formula	space group	case	functional	remark	surface energy [J m-2]
monoclinic Al₂Te₃	Cc	(010) surface plane, film 19.0 angstroms in thickness	DFT-r2SCAN	-	0.33
IrNi	I41/amd	(100) surface, 5.4 Å film	DFT-r2SCAN	-	2.88
Ca3Al2O6	I4/mmm	(101) surface, 3.6 Å film	rigid-ion Morse (force field)	-	1.21
tetragonal Au₄Ca₅Ge	P4/mmm	(101) surface plane, film 10.4 angstroms in thickness	DFT-HSE06	doubtful: it includes the strain energy of another functional's geometry	0.85